Computed values

WC predicts that zirconium copper palladium silicide (Zr₃Cu₃PdSi₂) [P6̄2m, No. 189] (remark: doubtful: it includes the strain energy of another functional's geometry) has an energy of mixing from Zr3Cu4Si2 and Zr3Pd4Si2 in the P31m structure of 22.83 meV/atom.